{"compound": "monoclinic CuAuS2F2", "space_group": "P2/c", "system": "superlattice, 2/2 stacking", "method": "r2SCAN+D3(BJ)", "ρ [g/cm3]": 6.188, "mean nearest-neighbour distance [Å]": 1.992, "lattice constant a [Å]": 7.212, "b [Å]": 10.95, "lattice parameter c [Å]": 5.026, "angle between the a and c axes of the conventional cell [degrees]": 101.3}
{"compound": "Fe3Pt", "space_group": "Pmmn", "method": "PBEsol", "remark": "doubtful", "ρ [g/cm3]": 12.78, "mean nearest-neighbour distance [Å]": 2.498, "lattice constant a [Å]": 4.121, "b [Å]": 5.045, "lattice parameter c [Å]": 4.532, "mean nearest-neighbour (NN) distance of iron for a coordination number of 12 [Å]": 2.552}